SrCa2LaRh (P4/mmm, #123) | DFT-r2SCAN (remark: metallic, and in good metals electrons carry most of the heat) | B/G ratio: 1.89 | longitudinal elastic wave velocity (v_l): 3.79 km/s | v_t: 2.11 km/s | average sound speed v_avg: 2.35 km/s | Debye temp.: 210 K | minimum lattice thermal conductivity: 0.40 W/mK
Ca3Si2P4 (P21/c, #14) | DFT-r2SCAN | B/G ratio: 1.37 | longitudinal elastic wave velocity (v_l): 6.93 km/s | v_t: 4.21 km/s | average sound speed v_avg: 4.66 km/s | Debye temp.: 496 K | minimum lattice thermal conductivity: 1.1 W/mK
Ba6OSe3S2 (C2/m, #12) | r2SCAN+rVV10 | B/G ratio: 1.87 | longitudinal elastic wave velocity (v_l): 3.96 km/s | v_t: 2.21 km/s | average sound speed v_avg: 2.46 km/s | Debye temp.: 230 K | minimum lattice thermal conductivity: 0.46 W/mK
V8Ni (I4/mmm, #139) | DFT-r2SCAN (remark: metallic, and in good metals electrons carry most of the heat) | B/G ratio: 3.44 | longitudinal elastic wave velocity (v_l): 6.45 km/s | v_t: 2.95 km/s | average sound speed v_avg: 3.33 km/s | Debye temp.: 423 K | minimum lattice thermal conductivity: 1.3 W/mK